We ran r2SCAN+rVV10 with HSE06 band edges on Pnma NiSi(111) on R-3m LaCuO2(01-12) (remark: this method failed a lab check: a barrier's change between two metals on one substrate) and found that its electron Schottky barrier is 1.10 eV and its hole Schottky barrier is 2.72 eV.
When Cu2SnTe3(010) (Imm2) on Pr2O2Te(103) (I4/mmm) is calculated with r2SCAN+rVV10 with HSE06 band edges (remark: this method failed a lab check: a barrier's change between two metals on one substrate; 4f levels left out), the electron Schottky barrier is 1.52 eV and the hole Schottky barrier is 0.731 eV.
When Al(110) (Fm-3m) on InSe(0001) (R3m) is calculated with r2SCAN+rVV10 with HSE06 band edges (remark: this method failed a lab check: a barrier's change between two metals on one substrate), the electron Schottky barrier is -0.245 eV and the hole Schottky barrier is 1.37 eV.
We ran r2SCAN+rVV10 with HSE06 band edges on Ag(110) (Fm-3m) on Cu3AsS4(010) (Pmn21) (remark: this method failed a lab check: a barrier's change between two metals on one substrate) and found that its electron Schottky barrier is 0.444 eV and its hole Schottky barrier is 0.525 eV.
We ran r2SCAN+rVV10 with HSE06 band edges on Al(001) on AlF3(01−12) and found that its electron Schottky barrier is 2.22 eV.
When Ti2AlC(0001) (P63/mmc) on WO3(001) (P4/nmm) is calculated with r2SCAN+rVV10 with HSE06 band edges (remark: this method failed a lab check: a barrier's change between two metals on one substrate), the electron Schottky barrier is -1.00 eV and the hole Schottky barrier is 2.67 eV.
When ML GeSe in contact with Pt(111) is calculated with r2SCAN+rVV10 with HSE06 band edges (remark: the sheet didn't stay whole; this method failed a lab check: a barrier's change between two contacts, against spectra), the electron Schottky barrier is 1.16 eV and the hole Schottky barrier is 0.714 eV.
When Cr(110) on LiTaO3(10−10) is calculated with r2SCAN+rVV10 with HSE06 band edges, the electron Schottky barrier is 0.630 eV.
We ran r2SCAN with HSE06 band edges on a film of Ta2Si on SiGe(100) and found that its electron Schottky barrier is 0.577 eV and its hole Schottky barrier is 0.457 eV.
When TaNi2(001) (I4/mmm) on BaGeF6(11-20) (R-3m) is calculated with r2SCAN+rVV10 with HSE06 band edges (remark: this method failed a lab check: a barrier's change between two metals on one substrate), the electron Schottky barrier is 2.12 eV and the hole Schottky barrier is 6.43 eV.
We ran r2SCAN with HSE06 band edges on PtGe2 on Ge(110) and found that its electron Schottky barrier is 0.737 eV and its hole Schottky barrier is -0.0842 eV.
When P63/mmc Ti(0001) on P21/c La2SiO5(100) is calculated with r2SCAN+rVV10 with HSE06 band edges (remark: this method failed a lab check: a barrier's change between two metals on one substrate), the electron Schottky barrier is 1.48 eV and the hole Schottky barrier is 4.76 eV.
We ran r2SCAN+rVV10 with HSE06 band edges on NiSi(011) (Pnma) on CuCl(110) (F-43m) (remark: this method failed a lab check: a barrier's change between two metals on one substrate) and found that its electron Schottky barrier is 1.44 eV and its hole Schottky barrier is 0.924 eV.
When W(110) (Im-3m) on La2Si2O7(011) (P21/c) is calculated with r2SCAN+rVV10 with HSE06 band edges (remark: this method failed a lab check: a barrier's change between two metals on one substrate), the electron Schottky barrier is 2.79 eV and the hole Schottky barrier is 4.16 eV.
We ran r2SCAN with HSE06 band edges on a film of Ni2Si on GaP(100) (remark: this method failed a lab check: a barrier's change between two contacts on one III–V crystal; this method failed a lab check: a barrier's change between two nitrides or other such compounds on Si or Ge) and found that its electron Schottky barrier is 1.27 eV and its hole Schottky barrier is 0.967 eV.
When ML SnSe2 in contact with TaC(100) is calculated with r2SCAN+rVV10 with HSE06 band edges (remark: the sheet didn't stay whole; this method failed a lab check: a barrier's change between two contacts, against spectra), the electron Schottky barrier is 0.0509 eV and the hole Schottky barrier is 1.38 eV.